DFT results

| compound | symmetry | method | average of the 12 shortest interatomic distances from the Au site [Å] |
|---|---|---|---|
| PdAuZn10 | C2/m | r²SCAN | 2.745 |